r2SCAN+U gives Cu<sub>2</sub>MoO<sub>5</sub> (C2/m) (remark: with a line 91% as strong at 769 cm⁻¹) a strongest infrared line of 884 cm⁻¹. r2SCAN+D3 predicts that KS<sub>2</sub>Sb (C2/c) has a strongest infrared line of 136 cm⁻¹, a strength of the strongest infrared line of 807 km/mol per formula unit, a strength per volume of all the infrared lines of 12.49 km/mol per Å³, a share of the strongest infrared line in the strength of all of 57 % and a highest vibration at Γ, without the longitudinal shift of 333 cm⁻¹. r²SCAN gives cubic spinel In<sub>2</sub>O<sub>4</sub>Zn a strongest infrared line of 362 cm⁻¹, a strength of the strongest infrared line of 3401 km/mol per formula unit, a strength per volume of all the infrared lines of 46.73 km/mol per Å³, a share of the strongest infrared line in the strength of all of 82 % and a highest vibration at Γ, without the longitudinal shift of 596 cm⁻¹. r²SCAN predicts that Cu2ZnIn2S5 (C2221) has a strongest infrared line of 238 cm⁻¹, a strength of the strongest infrared line of 470 km/mol per formula unit, a strength per volume of all the infrared lines of 11.88 km/mol per Å³, a share of the strongest infrared line in the strength of all of 19 % and a highest vibration at Γ, without the longitudinal shift of 336 cm⁻¹.